Crystal  Symmetry  Case  Functional  Remark  Result
hydrogen-passivated silicon (110) surface outside the reaction site  -  reaction GeH4(g) → GeH3* + H* (dissociative adsorption; GeH3 goes to the Si atom and H to the Ge atom) at two bonded surface atoms (bare Si and bare Ge), 1.25 nm² surface cell  RPBE//r²SCAN+rVV10  not checked against measurements; one fragment hasn't reached its own site; other bonds change too  reaction energy with the separated reactants as the zero of energy, to the product -0.10 eV
bare amorphous HfO2  -  tetrakis(ethylmethylamido)hafnium adsorbed, 1.19 nm² cell  transition-state theory on HSE06-D3(BJ)//r²SCAN+rVV10  not checked against measurements; crowded by its periodic images; one patch of a glass that a learned potential made; the adsorbed molecule has a nearly broken bond  Arrhenius activation energy E_a,des for desorption of the intact molecule, T = 250 °C 3.83 eV; decadic logarithm of the molecular desorption rate constant in s⁻¹ at 150 °C -23.3; decadic logarithm of the molecular desorption rate constant in s⁻¹ at 250 °C -14.6; decadic logarithm of the molecular desorption rate constant in s⁻¹ at 350 °C -8.7; decadic logarithm of the molecular desorption rate constant in s⁻¹ at 450 °C -4.5
amorphous InGaZnO4 (cooled at 270 K/ps)  -  Ga atom (bonded to 5 O at 1.86 to 2.19 Å), defect-free, quenched sample 2  LAK on r²SCAN geometries  such values missed their lab check; a learned potential made the glass  ⁷¹Ga quadrupolar coupling constant C_Q 20.3 MHz
alpha-alumina  -  Hᵢ-Hᵢ complex, charge -1, spin 1/2, about C1 symmetry, nucleus: O with 4 Al at 1.86 to 1.98 Å and 1 H at 2.04 Å, 2.04 Å from the atom with the most spin  HSE06  this charge is never the stable one  p contribution to the site's PAW-sphere spin magnetisation 0.041 electrons
amorphous In-Ga-Zn oxide (In:Ga:Zn = 1:2:1)  -  O atom (bonded to 2 Ga and 1 Zn at 1.83 to 2.02 Å), defect-free, quenched sample 2  HSE06 on r²SCAN geometries  such values missed their lab check; a learned potential made the glass  electric quadrupole coupling constant C_Q of the O-17 nucleus 4.71 MHz
SiBrCl3 adsorbed on Si-terminated tetragonal WSi2(112)  -  -  RPBE//rev-vdW-DF2  the same calculation in rev-vdW-DF2 missed its lab check  E_ad (negative = bound) 0.24 eV; formation energy (gas-phase reference states: HCl, SiH₄, HBr, H₂) -2.47 eV
rock-salt MgO  -  (001) film at -1% biaxial strain, space group I4/mmm  PBEsol  not checked against measurements  energy cost of straining the stress-free cell 4.1 meV per formula unit; mean of the two in-plane principal stresses (tension taken as positive) -3.6 GPa
(111)-oriented CoSi₂ with a bare surface ending in the atomic planes Si, Co, Si  -  Cl atom (in CH3AlCl; bonded to Al, and to Si of the surface) of reacted AlMe2Cl (split into CH3AlCl (on Co and Si) and CH3 (on Si)), coverage = 0.91/nm2  r²SCAN+rVV10  other products may be lower  d_Cl-Al 2.30 Å; length of the Cl-Si bond to the substrate 2.38 Å; vertical position with respect to the top non-H surface atom prior to adsorption 2.3 Å
amorphous In-Ga-Zn oxide (In:Ga:Zn = 3:1:2)  -  O atom (bonded to 2 In and 2 Zn at 1.97 to 2.21 Å), defect-free, quenched sample 5  HSE06 on r²SCAN geometries  such values missed their lab check; a learned potential made the glass  electric quadrupole coupling constant C_Q of the O-17 nucleus -1.80 MHz
bare TiN(100) surface  -  reaction Ru(C6H6)(chd) → Ru(chd)* + C6H6* (Ru(C6H6)(chd) = (benzene)(1,3-cyclohexadiene)ruthenium) at a full inhibitor layer of bis(dimethylamino)dimethylsilane (bound by SiMe2(NMe2)2 → SiC4H12N* + C2H6N*; 1.1 per nm²), 1.78 nm² supercell  r²SCAN+rVV10  an unconfirmed saddle  reacting Ru-C distance at the transition state, shortest of 6 2.64 Å; transition-state Ru···C separation, maximum of 6 reacting pairs 4.37 Å; d(Ru–N) of the reacting pair at the TS 2.31 Å; d(C–Ti) of the reacting pair at the TS 3.14 Å
Nb  Im-3m  V on Nb's site at the top of the slip by 1/2[1-11] on (110)  r²SCAN  not checked against measurements  segregation energy at the site closest to the fault plane (negative = bound) 0.043 eV; E_seg at the most stable site near the fault, negative for binding -0.004 eV; Δγ per 1% of sites (dilute random solution estimate) 1.9 mJ/m²
single Co adatom on suspended graphene with a 555-777 divacancy (3 pentagons, 3 heptagons)  -  -  HSE06+rVV10 on r²SCAN+rVV10 geometries  not checked against measurements  energy barrier for passing through the monolayer from the landing site 3.05 eV
Si(001)-2×1 surface without adsorbates  -  band of the bend of SiH bonded to three Si (2 modes per cell) at the reacting site after the step SiH3CH3(g) → SiH2CH3* + H* (at the two atoms of one dimer (bare Si and bare Si)), cell area 2.4 nm²  r²SCAN+rVV10  not checked against measurements; this method's intensities are noisy on Si and Ge, and weak ones by twofold or more; the product may have lower forms  absolute IR intensity A per cell (E-field perpendicular to the surface) 0.9 km/mol
α-quartz germanium dioxide  P3₁21, no. 152  Hf(Ge)  r²SCAN with HSE06 band edges + a polaron self-interaction correction  -  E_ZPL (electron capture, initial charge +1) 4.47 eV; relaxation energy E_rel (electron capture, initial charge +1) 1.87 eV; average phonon energy ⟨ħω⟩ for electron trapping at a defect of charge +1 43 meV; classical electron capture barrier for charge state +1 0.90 eV; free-to-bound emission linewidth at room temperature (electron capture in charge state +1) 0.81 eV
amorphous multicomponent oxide with In, Ga and Zn cations in a mole ratio of 1:3:2  -  Zn atom (bonded to 4 O; 2.39 Å from the defect) at interstitial H (charge +1; as a hydroxyl; nearest metals Ga at 2.3 Å, Zn at 2.4 Å, Zn at 2.7 Å, Zn at 2.7 Å and Ga at 3.2 Å)  LAK on r²SCAN geometries  such values missed their lab check; a learned potential made the glass  ⁶⁷Zn NQCC (C_Q) 21.6 MHz
adsorbed layer of I atoms on Co/Si-terminated CoSi(100)  -  surface cell area 1.17 nm²  rev-vdW-DF2  not checked against measurements; at best metastable in rev-vdW-DF2  integral formation energy per adsorbate at 7.7 nm⁻², referred to gaseous I2 -1.15 eV
unsupported 6-cation-layer ZrO₂ (100) slab cleaved from the monoclinic P21/c phase  -  biaxial strain ε = +1.5%, bare surfaces  one-shot HSE06 on r²SCAN+rVV10 orbitals and geometries  not checked against measurements; the k-mesh can miss a band edge  energy from the valence band maximum to the vacuum level (average of both surfaces) 8.28 eV; EA (average of both surfaces) 3.24 eV; calculated band gap E_g (counting any surface states) 5.04 eV
tungsten  Im-3m, no. 229  substitutional Ta on the W site at the maximum of the generalized stacking fault energy (GSFE) curve for 1/2[11-1] slip on the (112) plane  RPBE on r²SCAN geometries  not checked against measurements  segregation energy at the site closest to the fault plane (negative = bound) 0.055 eV
RuAl(110)/FE-Hf₀.₅Zr₀.₅O₂(001) (Pca2_1)/RuAl(110) junction at zero bias (short circuit)  -  single-domain ordered-alloy film of 6 cation layers, abrupt interfaces, CsCl-type RuAl coherently strained to the film, cubic fluorite as the polarization reference  PBEsol with a finer k-mesh on r²SCAN+rVV10 geometries  the same calculation in r2SCAN+rVV10 missed its lab check; the film is so thin that its interfaces distort its middle; includes any change in the interface's bonding  change in electron Schottky barrier height on polarization reversal (P away from minus toward the electrode) 0.09 eV
gaseous Fe(chd)(CO)2  -  name: dicarbonyl(1,3-cyclohexadiene)iron  ωB97M-V//ωB97X-D3(BJ)  a ground state's spin is unsure  energy of the relaxed cation relative to the cation at the neutral geometry -1.12 eV; energy change on structural relaxation of the anion after vertical electron attachment -0.37 eV
wurtzite AlN with 4.17% Ti on the cation sublattice and 4.17% C on the anion sublattice  -  stress-free, one Al₄₆Ti₂C₂N₄₆ SQS, homogeneous ferroelectric reversal along the path through the layered-hexagonal nonpolar reference  r²SCAN  not checked against measurements  barrier height for polarization switching 212.2 meV per formula unit; total energy change on polarization reversal with the dopant configuration frozen 15.9 meV per formula unit; ½ΔP on switching, c-axis component 132.9 μC cm⁻²
Br₂ adsorption complex on clean Ir(111)  -  coverage 0.98 per nm², reacted: split into 2 × Br (on Ir), 1 Br-Br bond opened  r²SCAN+rVV10  -  E_ads,nl (nonlocal dispersion part of the adsorption energy) -0.50 eV
OH⁻-induced rupture of the Ge–F bond of Ge(OH)₃-F in aqueous media  -  1 M etchant, 3 more waters treated explicitly, associative channel  PBE0-D3(BJ)/SMD//B3LYP-D4  this method missed its lab check  Δ‡G at 25 °C (greatest increase from the reactants or any preceding local minimum) 26.9 kJ mol⁻¹; log10 of the Eyring rate constant per bond (s⁻¹) at 25 °C and 1 M etchant 8.1
amorphous SiO₂ with 4.1×10¹⁴ OH/cm²  -  reaction O-H* + SiMe2(tBu)(NMe2) → O-SiMe2(tBu)* + HNMe2 (SiMe2(tBu)(NMe2) = (tert-butyl)(dimethylamino)dimethylsilane), 1.45 nm² supercell, gas pressure 10 Pa  transition-state theory on rev-vdW-DF2//r²SCAN+rVV10  this method missed its lab check on sticking probabilities; a lower path may exist; one patch of a glass that a learned potential made; the slab has a lower form  lg(r_net / s⁻¹) per site, competing pathways excluded, T = 150 °C -1.6; lg(r_net / s⁻¹) per site, competing pathways excluded, T = 250 °C -2.0; lg(r_net / s⁻¹) per site, competing pathways excluded, T = 350 °C -2.2; lg(r_net / s⁻¹) per site, competing pathways excluded, T = 450 °C -2.3